Calculated properties

Calculations on the gas-phase reaction SnH2I2 → SnH2I + I with ωB97M(2)//PBE0-D3(BJ) yield a reaction enthalpy for bond cleavage at 298 K of 262.6 kJ mol⁻¹.
Calculations on the reaction cod* → cyclo[CH2CH2CHCHCH2CHCHCH]* + H* on Cu(111) (cod: 1,5-cyclooctadiene) with harmonic transition-state theory on optB88-vdW//rev-vdW-DF2 (remark: the same calculation in rev-vdW-DF2 missed its lab check on barriers) yield a base-10 logarithm of the forward reaction rate constant in s⁻¹ at 200 °C of 1.8, a base-10 logarithm of the forward reaction rate constant in s⁻¹ at 300 °C of 3.6, a base-10 logarithm of the forward reaction rate constant in s⁻¹ at 400 °C of 5.0, a log10 of the reverse rate constant in s⁻¹ at 300 °C, per site at unit coverages of 8.1 and a log10 of the reactive sticking coefficient at 300 °C of -5.6.
Calculations on the reaction Ta(NMe2)5 → Ta(NMe2)4* + NMe2* (Ta(NMe2)5 = pentakis(dimethylamido)tantalum) at a full inhibitor layer of acetylacetone (enol) (bound by Hacac → C5H7O2* + ½ H2; 2.7 per nm²), less one molecule per cell, on clean W(110) (1.48 nm² supercell) with r2SCAN+rVV10 (remark: not checked against measurements) yield a transition-state energy relative to the separated reactants of 0.30 eV, an Ea from the adsorbed state of 1.41 eV and an ETS(inhibited) − ETS(uninhibited), each at its best site of 2.85 eV.
With harmonic transition-state theory on RPBE//rev-vdW-DF2, we obtain for loss of one Br atom from adsorbed SiBrCl to the surface, forming SiCl* and Br*, on Si-terminated NbSi2(10-12) (remark: the saddle has no imaginary mode on a rigid slab; the surface itself rearranges) a base-10 logarithm of the forward reaction rate constant in s⁻¹ at 200 °C of 9.7, a base-10 logarithm of the forward reaction rate constant in s⁻¹ at 300 °C of 10.2, a base-10 logarithm of the forward reaction rate constant in s⁻¹ at 400 °C of 10.5 and a log10 of the reverse rate constant in s⁻¹ at 300 °C, per site at unit coverages of 2.5.
Calculations on the reaction SiH2Cl2(g) → SiHCl2* + H* (dissociative adsorption) at neighbouring atoms of two dimers in one row (bare Ge and bare Ge) on clean Si(001)-2x1 (2.36 nm² surface cell) with rev-vdW-DF2//r2SCAN+rVV10 (remark: not checked against measurements) yield an adsorption energy before reaction (negative if bound) of -0.44 eV.
With CCSD(T)//ωB97X-D3(BJ), we obtain for InCl3 + N2H4 → In(NH2NH)Cl2 + HCl (gas-phase protonolysis) a ΔrH(298 K) of 87.1 kJ mol⁻¹.
With rev-vdW-DF2//r2SCAN+rVV10, we obtain for the reaction O-H* + Si(nPr)(OMe)3 → O-Si(OMe)3* + C3H8 (first ligand exchange) on a-SiO2 surface, OH coverage 4.1 nm⁻² (1.45 nm² surface cell) (remark: r2SCAN+rVV10 missed its lab check on barriers; one patch of a glass that a learned potential made) an activation barrier from the adsorbed state of 2.16 eV, a transition-state energy relative to the separated reactants of 0.81 eV, a backward barrier from the adsorbed products of 3.13 eV and a maximum uphill energy along the full pathway through desorption, from any state to any later one of 2.16 eV.
With r2SCAN+rVV10, we obtain for a polar o-phase (Pca21) ZrO2 (001) film with 6 layers of metal ions and vacuum on both sides (polar direction c, 27 Å² surface cell with 1 H⁺ attached to the negative face and 1 NH2⁻ to the positive face) (remark: not checked against measurements; sensitive to the arrangement of H; the k-mesh can miss a band edge) a bulk-referenced electron affinity (positive polarization face) of 1.10 eV and a bulk-referenced electron affinity (negative polarization face) of 2.44 eV.
Calculations on a single gas-phase pair of neutral Be and Re atoms (lowest-energy electronic solution found) with scalar-relativistic r2SCAN yield an energy gap between the two lowest electronic configurations found at 0.15 Å of 0.94 eV, an energy gap between the two lowest electronic configurations found at 0.2 Å of 0.47 eV, an energy gap between the two lowest electronic configurations found at 0.25 Å of 0.01 eV, an energy gap between the two lowest electronic configurations found at 0.3 Å of 0.68 eV, an energy gap between the two lowest electronic configurations found at 0.9 Å of 0.69 eV and an energy gap between the two lowest electronic configurations found at 1 Å of 0.13 eV.
Calculations on a Zn atom (bonded to 5 O at 2.02 to 2.15 Å) in amorphous InGaZnO4 (defect-free, melt-quenched sample 5) with r2SCAN with semicore states (remark: such values missed their lab check; a learned potential made the glass) yield a ⁶⁷Zn NMR quadrupolar coupling parameter C_Q of 4.2 MHz.
With scalar-relativistic r2SCAN, we obtain for a single gas-phase pair of neutral B and Te atoms (lowest-energy electronic solution found) an E_HOMO at R = 1.6 Å of -6.48 eV and an E_HOMO at R = 1.8 Å of -6.92 eV.
With HSE06 on r2SCAN geometries, we obtain for a Zn atom (bonded to 4 O; 2.59 Å from the defect) at an O vacancy (charge 0; the missing O was bonded to 2 Ga and 2 Zn; nearest metals Ga at 1.6 Å, Ga at 1.7 Å, Zn at 2.6 Å, Zn at 2.8 Å and Zn at 3.3 Å) in a-GaZnO (Ga:Zn = 1:2) (remark: such values missed their lab check; a learned potential made the glass; includes a lasting rearrangement of the glass) a ⁶⁷Zn NMR quadrupolar coupling parameter C_Q of 28.3 MHz.
Calculations on free-standing wz-GaN(10-10) (bulk space group P6_3mc, thickness of 6 cation layers) ((2×1) cell, 2 NH3(ads)/33 Å² on each side) with one-shot HSE06 on r2SCAN+rVV10 orbitals and geometries (remark: not checked against measurements; sensitive to the arrangement of H; the k-mesh can miss a band edge) yield an energy from the valence band maximum to the vacuum level (average of both surfaces) of 5.97 eV, a depth of the conduction band minimum below the vacuum level, averaged over both faces of 2.43 eV and a calculated band-gap energy (counting any surface states) of 3.54 eV.
With scalar-relativistic r2SCAN, we obtain for a single gas-phase pair of neutral H and Rb atoms (lowest state identified, spin-unrestricted SCF) a ⟨S²⟩(R = 1.2 Å) of 0.00, a ⟨S²⟩(R = 1.3 Å) of 0.00, a ⟨S²⟩(R = 1.4 Å) of 0.00, a ⟨S²⟩(R = 1.5 Å) of 0.00, a ⟨S²⟩(R = 1.6 Å) of 0.00 and a ⟨S²⟩(R = 1.8 Å) of 0.00.
With ωB97M-V//ωB97X-D3(BJ), we obtain for the gas-phase ion-pair formation e⁻ + InI2 → InI⁺ + I⁻ + e⁻ (remark: not checked against measurements) a 0 K thermochemical limit for the reaction of 6.76 eV.
Calculations on (Y, Ta) co-doped monoclinic HfO2 (P21/c) with 3.12% Y and 3.12% Ta on the cation sites (zero stress, one Hf30YTaO64 special quasirandom structure (SQS)) with PBEsol (remark: not checked against measurements) yield a ⟨ε∞⟩ of 4.97.
With B3LYP-D4/C-PCM with no outer waters, we obtain for aqueous [Ce(C3H3O4)(OH)(H2O)6]²⁺ (square antiprismatic, singlet, ligand bound by 1 carboxyl O, protonated at carboxyl O; ligand, in any protonation state: malonate) an oxygen–hydrogen bond length for the most positive hydrogen of 0.971 Å, a vibrational ZPE of 584.8 kJ mol⁻¹ and a coordination number of the Ce center of 8.
With rev-vdW-DF2, we obtain for Mo((CH3)3CN)(N(CH3)2)2 adsorbed on Mo(110) precovered with 9.1 O per nm² (surface cell area 1.75 nm²) a max. C-N bond length (adsorbate) of 1.51 Å.
Calculations on a hydroxyl's O at interstitial H (charge -1; with two electrons trapped on metals) in amorphous mixed oxide of indium, gallium and zinc in the atomic proportions 2:1:2 with HSE06 ΔSCF on r2SCAN geometries (remark: a learned potential made the glass; most sites may ionize in a larger cell; some sites aren't minima in HSE06; most sites include a lasting rearrangement of the glass; most sites are probably less stable than at charge +1) yield a 1σ width of the O 1s core-level shift (CLS) distribution for 16 sites of 0.49 eV.
Calculations on the reaction H2S(g) → SH* + H* (dissociative adsorption) at the two atoms of one dimer (bare Si and bare Si) on otherwise Cl-terminated Si(001)-(2×1) (2.36 nm² surface cell) with transition-state theory on rev-vdW-DF2//r2SCAN+rVV10 (remark: r2SCAN+rVV10 missed its lab check on barriers) yield a log10(k/s⁻¹) from the adsorbed state at 400 °C of 11.4, a log10(k/s⁻¹) from the adsorbed state at 600 °C of 11.7, a log10(k/s⁻¹) from the adsorbed state at 800 °C of 11.9 and a log10(k/s⁻¹) from the adsorbed state at 1000 °C of 12.0.
Calculations on gaseous RuBr(CO)3⁻ (anion of: bromotricarbonylruthenium) with ωB97M-V//ωB97X-D3(BJ) yield a ground-state 2S + 1 value of 1.
With r2SCAN+rVV10, we obtain for one HF molecule in hydrogen-free a-SiOC containing 9 at.% carbon (Si42C10O64 cell) (in the ring of 10 Si, 1 C and 9 O forming one cell's limiting constriction, whose centre lies 2.41 Å from the nearest atom of the undistorted network, shortest contact 1.63 Å for H···O) (remark: the glass is a bond-switching model; for the intact gas, which may also react with the glass; one of the path's saddles is unconfirmed, so the barrier may be too low) a jump length across the barrier of 3.1 Å, a maximum net displacement of a glass atom in the jump over the barrier of 0.1 Å, a hopping barrier for that one jump from its shallower minimum, using coarser settings of 0.11 eV and an activation energy for that single hop out of the deeper well (coarser computational settings) of 0.26 eV.
With ωB97M-V/SMD//B3LYP-D4, we obtain for the aqueous cleavage of the Hf-O bond of Hf(OH)3-OZr(OH)3 (a cluster model of doped or mixed HfO2) by HF2⁻ (3 further explicit waters, etchant at 1 mol/L, an alternative to the lowest path found, a path on which the metal first binds the new group) (remark: this method missed its lab check; the metal has fewer neighbors than in many solids, so may react far more easily than its film; the metal may hold too few waters; ωB97M-V's barriers on metals are below measured ones; forms with a further bridge, which can be much lower, were left out) a Gibbs free energy of activation ΔG‡ at 25 °C for the greatest climb from the reactants or any previously reached minimum of 62.5 kJ mol⁻¹.
Calculations on the reaction Ga(acnac)* + Hacnac(g) → Ga(acnac)2* + H* (on O) (acnac = 4-iminopent-2-en-2-olate) at a top Ga atom (originally bonded to 3 O) on clean (010) facet of β-Ga2O3 (1.37 nm² surface cell) with r2SCAN+rVV10 (remark: not checked against measurements; the surface is metastable, as it has a lower form) yield a ligand uptake energy (negative = exothermic) of -2.71 eV.
Calculations on PdMg2La (Cmcm) (r²SCAN meta-GGA geometry, axes labelled b, c, a from longest to shortest) with r2SCAN with spin–orbit coupling + Boltzmann transport with a constant mean free path (remark: the same calculation in r2SCAN missed its lab check; the mean Hall coefficient's sign depends on the scattering that is assumed; so anisotropic that a polycrystal's value can lie far from the mean) yield a normal Hall coefficient at 295 K (low field along a, negative for n-type conduction) of 6.89 ×10⁻¹⁰ m³/C, an ordinary RH at 295 K (H ∥ b, low-field limit, negative if electron-like) of -2.22 ×10⁻¹⁰ m³/C, a low-field ordinary Hall coefficient RH at 295 K for B ∥ c of -3.79 ×10⁻¹⁰ m³/C and a direction-averaged initial slope dρ_H/dB of the ordinary Hall resistivity at 295 K (negative if electron-like) of 0.292 ×10⁻¹⁰ m³/C.
Calculations on a free-standing (110) film of 7 cation layers cut from zinc blende (F-43m) ZnO (indices defined for lattice constants 4.5, 4.5, 4.5 Å, nothing adsorbed) with r2SCAN+rVV10 (remark: not checked against measurements) yield a layer-averaged cation Bader charge (cation layer 1 from the surface, mean of top and bottom) of 1.22 e, a layer-averaged cation Bader charge (cation layer 2 from the surface, mean of top and bottom) of 1.25 e, a layer-averaged cation Bader charge (cation layer 3 from the surface, mean of top and bottom) of 1.25 e and a layer-averaged cation Bader charge (cation layer 4 from the surface, mean of top and bottom) of 1.26 e.
With B2GP-PLYP-D3(BJ)//ωB97X-D3(BJ), we obtain for the gas-phase dissociative ionization e⁻ + ZrCl2(NEt2) → ZrCl2⁺ + NEt2 + 2 e⁻ (remark: not checked against measurements) a 0 K thermochemical limit for the reaction of 11.47 eV.
Calculations on the gas-phase dissociation Si(OH)(OEt) → Si(OEt) + OH with B2GP-PLYP-D3(BJ)//ωB97X-D3(BJ) (remark: not checked against measurements) yield a BDE at 0 K of 5.27 eV.
With rev-vdW-DF2, we obtain for the elementary step MoO(OH)* + * → MoO* + OH* on Si-terminated Mo3Si(110) a dTS(Mo-O), breaking bond of 3.41 Å, a transition-state imaginary-mode wavenumber with immobile slab atoms, sign dropped of 64 1/cm, a Bader charge on the adsorbate in the transition state (net) of -1.52 e and a ΔZPE‡ (forward) of -0.03 eV.
Calculations on the reaction Si-C + HF → Si-F + H-C of one molecule with one Si-C bond in hydrogenated amorphous silicon carbonitride (a-SiCN:H, 39 at.% H, Si36N22C28H54 cell) (TS at a single typical site (before reaction: bond length 1.89 Å, Si under attack with 3 N and 1 C neighbors, departing C with 2 H and 2 Si at 107°, 110° and 115° to the bond)) with r2SCAN+rVV10 (remark: the glass is a bond-switching model) yield a Bader atomic charge Q of the attacked silicon centre of 3.00 e, a QTAIM charge of the leaving C atom of -1.11 e, an atoms-in-molecules (AIM) net charge of the molecule's fluorine of -0.80 e and a net atomic charge of the transferred H from Bader analysis of 0.29 e.
Calculations on 3-layer MoSe2 with mixed 3R/2H stacking (AbA BcB CbC) (atomic planes listed from the bottom, A/B/C for anions and a/b/c for cations) with r2SCAN+rVV10 (remark: not checked against measurements) yield a ΔV (electrostatic potential averaged over atomic sites, layer 2 − layer 1, counted from the bottom) of -40.3 mV, an upward e⁻ transfer (layer 1 → layer 2) of 1.42 ×10¹² cm⁻², a ΔV (electrostatic potential averaged over atomic sites, layer 3 − layer 2, counted from the bottom) of -8.5 mV and an upward e⁻ transfer (layer 2 → layer 3) of 0.08 ×10¹² cm⁻².
Calculations on diffusion of the N vacancy along the (0001) twin boundary in WC-type TaN with PBEsol (remark: not checked against measurements) yield a ΔE_seg (reference: same defect in bulk TaN, negative = segregation favored) of -1.85 eV.